Ge$_5$Si (P3m1, #156), neutral antisite Ge on the Si sublattice ($\mathrm{Ge_{Si}}$), silicon-rich, 24 atoms/cell
functional: DFT-LDA
remark: doubtful
defect formation enthalpy ΔH$_f$: -0.07 eV